Calculated properties

With HSE06 hybrid DFT, we obtain for a C atom (bonded to 1 C at 1.65 Å and 3 Si at 1.89 to 1.94 Å; 1.1 Å from the defect's centre; 1.3 Å into the 4H-SiC from the interface at the Si face (0001) of 4H-SiC) at a regular C-C bond with added H (charge +1; 0.2 Å into the 4H-SiC from the interface at the Si face (0001) of 4H-SiC) in a stack of SiO2 on the polar faces of 4H-SiC (model 4) (remark: one small model of the interface; the passivant doesn't stay bonded at the defect) a carbon partial atomic charge (IAO scheme, ground state) of -0.79 e.
With transition-state theory on r2SCAN-D4//PBE0-D3(BJ), we obtain for the gas-phase reaction MoHCl4 → MoCl3 + HCl (remark: not checked against measurements; the products need a change of spin) a log10 k∞ (s⁻¹) at 200 °C of 1.0, a log10 k∞ (s⁻¹) at 300 °C of 3.3 and a log10 k∞ (s⁻¹) at 400 °C of 4.9.
With LDA on r2SCAN+rVV10 geometries, we obtain for a shorted parallel-plate capacitor made of (0001)-oriented WZ Al0.67Sc0.33N and (111)-oriented, titanium-terminated TiN electrodes (8 cation planes thick, ordered alloy with zigzag chains of the rarer cation, rock-salt TiN strained to fit the film, single domain, with 1/3 N added for each outermost cation at its top interface) (remark: not checked against measurements; the electrode is strained by up to 5.6%; an interface reacted; carriers spilled into the film in r2SCAN+rVV10, so barriers and fields reflect a pinned band edge, not the interface; such voltages were far off in lab checks, mostly with the wrong sign) a (φn^top − φn^bottom)/e at zero displacement field of -0.51 V.
With HSE06-D3(BJ)//r2SCAN+rVV10 with a ωB97M-V cluster correction, we obtain for the etch step (*Si)3Si• + SF6(g) → (*Si)3SiF + SF5(g) (the dangling bond taking F from SF6) on Si(111) capped by a monolayer of F, one on each topmost Si (A = 1.15 nm² per surface cell) (remark: r2SCAN+rVV10 missed its lab check on barriers; semilocal DFT tends to lower or remove radicals' barriers) an energy barrier from the adsorbed state of 0.75 eV, an energy of the transition state relative to the isolated reactants of 0.58 eV, an Ea,rev (from the adsorbed products) of 2.03 eV and an overall activation barrier including product desorption (maximum energy increase from any state to a subsequent one) of 0.75 eV.
With transition-state theory on r2SCAN+rVV10, we obtain for MoCl5 adsorbed on hydroxylated monoclinic ZrO2(-111), with 4.5 bridging OH per nm² (1.33 nm² cell, gas at 10 Pa) (remark: not checked against measurements; includes a rearrangement of the surface) a log10 θeq of the intact molecule at 250 °C, neglecting reactions of 0.0.
With r2SCAN meta-GGA, we obtain for the N_O defect in a-In-Ga-Zn-O with a cation ratio of In:Ga:Zn = 2:3:1 (at an O site originally bonded to Ga at 1.86 Å, In at 2.05 Å, Ga at 2.23 Å) (remark: a learned potential made the glass; not checked against measurements, and a related check on crystals missed; one site in one model; may include the glass's own relaxation) a transition level ε(+/-) measured from the VBM of 0.92 eV.
Calculations on a Zr atom (bonded to 6 O at 2.06 to 2.14 Å; 5.0 Å into the amorphous ZrO2 from the electrode's outer plane) in a stack of amorphous ZrO2 between Pt(111) electrodes with r2SCAN ΔSCF (remark: atoms' shifts narrowly missed their lab check; one small model of the interface; the shift's zero is unsure by a few tenths of an eV) yield a Zr 3d peak shift toward higher binding energy from the average position in a-ZrO2 at 3 to 5.5 Å from the metal surface of -0.25 eV.
With a collision-limit estimate on r2SCAN-D4//PBE0-D3(BJ), we obtain for the gas-phase reaction CuCp(CNMe) → CuCp + CNMe (CNMe: methyl isocyanide) (remark: not checked against measurements) a log10 of an upper bound on the high-pressure rate constant in s⁻¹ at 200 °C of -12.4, a log10 of an upper bound on the high-pressure rate constant in s⁻¹ at 300 °C of -7.2 and a log10 of an upper bound on the high-pressure rate constant in s⁻¹ at 400 °C of -3.6.
With r2SCAN meta-GGA, we obtain for In on Pt's site at the intrinsic stacking fault on (111) in Pt [Fm-3m] a Q_Bader(In), site nearest the fault plane of 1.15 e, a nearest-neighbour distance of In at the site closest to the fault plane of 2.802 Å, a Q_Bader(In), far from the fault of 1.17 e, an In nearest-neighbour distance far from the fault plane of 2.795 Å and a ΔV_rel at a site remote from the fault plane of 3.4 Å3.
Calculations on an antiparallel bilayer of HfS2 on H-MoTe2 midway between AbA BaC and AbA CbA stacking (anion positions in capital letters, lowest plane first, strained to remove the lattice mismatch) with HSE06-D3(BJ) on r2SCAN+rVV10 geometries (remark: not checked against measurements) yield a potential step (top vacuum minus bottom vacuum) of -72.9 mV.
With HSE06 hybrid DFT, we obtain for H interstitial in 1:4:1 (In:Ga:Zn) amorphous In-Ga-Zn oxide (mean value from 3 sites, O(hydroxyl) cation environment 1 × In + 2 × Ga) (remark: a learned potential made the glass; not checked against measurements) a lowest single-step proton hopping barrier between O atoms, charge state +1 of 0.69 eV.
Calculations on a threefold-coordinated N with a dangling bond (bonded to three Ga) near the Al2SiO5/GaN(0001) interface (1.0 Å into the GaN from interface 2, the N face, (000-1), of GaN against Al2SiO5, total charge 0, reaction: N• + H2 → N-H + H) with LC-ωPBE (remark: one path at one site in one model; not checked against measurements) yield a forward activation energy of 0.33 eV, an Ea,rev of 0.85 eV and a reaction energy, ΔE of -0.52 eV.
With ωB97X-D3(BJ), we obtain for the gas-phase reaction between MoOCl4 and H2O yielding the addition product Mo(OH)2Cl4 a reaction entropy ΔSr (298 K, 1 bar) of -148.1 J/(mol K) and a ZPE correction to ΔH_rxn of 7.9 kJ mol⁻¹.
Calculations on a Ga atom (bonded to 4 O; 2.82 Å from the defect) at interstitial H (charge -1; as a hydroxyl; nearest metals Zn at 2.5 Å, Zn at 2.6 Å, Zn at 2.7 Å, Ga at 2.8 Å and Ga at 2.8 Å) in a-In–Ga–Zn–O with cation ratio In:Ga:Zn = 1:3:6 with LAK on r2SCAN geometries (remark: such values missed their lab check; a learned potential made the glass; metals trap two of the electrons, and in HSE06 such forms are almost never as stable as charge +1) yield a ⁷¹Ga NMR quadrupolar coupling parameter C_Q of 15.6 MHz.
With RPBE, we obtain for a lone iridium adatom at an A step on Ir(111) whose edge has copper in every second site (remark: the same calculation in r2SCAN+rVV10 missed its lab check on metal adatoms; the added element's arrangement is assumed) an E_ads at the step foot (vs. free atom, negative = bound) of -5.912 eV.
Calculations on the gas-phase release of a singly charged chlorine cation from CCl2⁺ to form CCl with ωB97M-V//ωB97X-D3(BJ) (remark: not checked against measurements) yield a reaction energy for dissociation at 0 K of 7.18 eV.
Calculations on the reaction Co(CO)3(NO) → Co(CO)2(NO)* + CO on a-Si3N4 with 4.3 NH2/nm² and 4.3 NH/nm² (lateral cell area 1.16 nm², under 10 Pa of gas) with transition-state theory on r2SCAN+rVV10 (remark: this method missed its lab check on sticking probabilities; its edge-sharing tetrahedra may be unusually reactive; one patch of a glass that a learned potential made; the slab has a lower form) yield a log10(k_rev/s⁻¹) at 250 °C of 7.0 and a base-10 logarithm of the reactive sticking coefficient, 250 °C of -10.4.
Calculations on an ethylcyclopentadienyl adlayer on the mixed Al/Ir-terminated IrAl(110) surface (lateral cell area: 1.79 nm²) with r2SCAN+rVV10//rev-vdW-DF2 (remark: not checked against measurements; a forced packing, past saturation) yield an integral formation energy per adsorbate at 4.5 nm⁻², CH4(g)/H2(g) references of 7.63 eV.
Calculations on the gas-phase reaction RuO3 → RuO + O2 with ωB97M-V//PBE0-D3(BJ) (remark: this method missed its lab check on main-group barriers; the saddle lies below the separated products; unsure, as CCSD(T) disagrees; spin-contaminated; the products need a change of spin) yield an activation enthalpy of an individual reaction step at 298 K of 283.7 kJ mol⁻¹.
Calculations on the reaction O-H* + Ir(EtCp)(cod) → O-Ir(cod)* + EtCpH (first ligand exchange; cod = 1,5-cyclooctadiene) on OH-terminated α-cristobalite SiO2(101), 4.9 single SiOH/nm² (lateral cell area of 1.63 nm²) with RPBE//r2SCAN+rVV10 (remark: r2SCAN+rVV10 missed its lab check on barriers; the saddle may be that of another motion) yield an energy barrier measured from the adsorbed state of 1.25 eV, an apparent activation energy (TS relative to the separated reactants) of 1.63 eV, an activation energy of the reverse reaction starting from the adsorbed products of 0.15 eV and an effective energy barrier including the desorption step (largest climb from any state to any later state) of 2.04 eV.
With r2SCAN meta-GGA, we obtain for slip by 1/3[11-2-3] on (01-11) in HfB2 [P6/mmm] (between atomic planes 1.43 Å apart) (remark: not checked against measurements) an unstable stacking fault energy γ_usf with relaxation only normal to the slip plane of 4393 mJ/m², a fractional slip displacement at the energy maximum, relaxed only along the plane normal of 0.5 and a theoretical shear strength from the maximum slope of the γ-surface slip path, with relaxation only perpendicular to the slip plane of 45.18 GPa.
Calculations on Nb,N-codoped t-HfO2 (P42/nmc) with 6.25% Nb on the cation sublattice and 3.12% N on the anion sublattice (fully relaxed, single Hf30Nb2O62N2 SQS) with r2SCAN+rVV10 yield a V/N_cation of 33.10 Å3.
Calculations on the reaction MoO2Cl2 → MoO2Cl* + Cl* at a full inhibitor layer of (dimethylamino)trimethylsilane (bound by SiMe3(NMe2) + H* → SiC3H9* + C2H7N; 3.4 per nm²), less one molecule per cell, on amorphous InGaZnO4 surface with an OH density of 6.9 nm⁻² (slab cell with a surface area of 1.16 nm²) with HSE06-D3(BJ)//r2SCAN+rVV10 (remark: not checked against measurements; one patch of a glass that a learned potential made; the slab has a lower form) yield a final-state energy with products adsorbed, relative to reactants at infinite separation of -2.03 eV.
Calculations on the reaction AlCpI2* → AlI2* + (Cp)* on Al-terminated γ-TiAl(110) with optB88-vdW//rev-vdW-DF2 (remark: this method puts whole depositions too far uphill) yield a ΔE_rxn (species adsorbed separately) of -0.26 eV.
With LAK on r2SCAN geometries, we obtain for a Zn atom (bonded to 4 O; 3.18 Å from the defect) at interstitial H (charge -1; as H on metal; nearest metals Zn at 1.6 Å, Zn at 1.7 Å, Zn at 3.2 Å, Zn at 3.2 Å and Zn at 3.2 Å) in amorphous Ga-Zn oxide (Ga:Zn = 1:5) (remark: such values missed their lab check; a learned potential made the glass; usually not the lowest form at this charge) a ⁶⁷Zn quadrupole coupling C_Q (eQV_zz/h) of -23.4 MHz.
Calculations on a magnesium substitutional on aluminum in θ-alumina (global-minimum configuration found for each charge state) with HSEsol (remark: the supercell may bias an open shell's anisotropy; not checked against measurements) yield a ∂E^f/∂ε_biax, (001) plane, tensile ε > 0, q = +1, EF = VBM of -132 meV/% and a strain sensitivity of the charged-state formation energy at the VBM, q = +1, uniaxial tensile stress along [100], signed per unit tensile strain of -26 meV/%.
With ωB97M-V//ωB97X-D3(BJ), we obtain for the gas-phase dissociative electron attachment e⁻ + BBr3(OMe2) → BBr2(OMe2)⁻ (as loosely held pieces) + Br (remark: not checked against measurements) a 0 K thermochemical limit for the reaction of 2.92 eV.
With r2SCAN-D4//PBE0-D3(BJ), we obtain for the gas-phase reaction AgCl(NCMe) → AgCl + MeCN (NCMe: acetonitrile) (remark: not checked against measurements) a bond strength as the dissociation enthalpy at T = 298 K of 128.5 kJ mol⁻¹.
With harmonic transition-state theory on rev-vdW-DF2, we obtain for the Ni(CO)_ads → Ni_ads + CO_ads step on the Si-terminated NiSi2(111) surface (remark: this method missed its lab check on barriers; no saddle was found on the path) a log10 of the forward rate constant in s⁻¹ at 200 °C of -1.1, a log10 of the forward rate constant in s⁻¹ at 300 °C of 1.4, a log10 of the forward rate constant in s⁻¹ at 400 °C of 3.3 and a log10 of the reverse rate constant in s⁻¹ at 300 °C, per site at unit coverages of 12.5.
With r2SCAN with HSE06 band edges, we obtain for a carbon substitutional on titanium in cubic strontium titanate (remark: the carriers may be the host's own; a charge may not be stable) a most positive stable charge state of 4 e.
With harmonic transition-state theory on rev-vdW-DF2, we obtain for the reaction Ru(EtCp)(dmpd)* → Ru(CH3C(CH)CHC(CH2)CH3)(EtCp)* + H* on Ru(0001) precovered with 10.1 H per nm² (1.59 nm² cell, dmpd: 2,4-dimethylpentadienyl) (remark: this method missed its lab check on clean surfaces' barriers; the search may have missed a lower arrangement of the layer; any barrier to entering the layer is left out; may be too fast, as any rise to the separated fragments isn't counted) a log10(reaction probability per collision from the gas) at 300 °C, site blocking by the layer ignored of 0.0.
Calculations on an O atom (bonded to 3 Ga; 2.73 Å from the defect) at interstitial H (charge -1; as H on metal; nearest metals Ga at 1.6 Å, Ga at 2.1 Å, Ga at 3.0 Å, Ga at 3.1 Å and Zn at 3.3 Å) in amorphous gallium-zinc oxide (5:1 Ga:Zn) with LAK on r2SCAN geometries (remark: such values missed their lab check; a learned potential made the glass; usually not the lowest form at this charge; includes a lasting rearrangement of the glass) yield a C_Q(¹⁷O) of 5.92 MHz.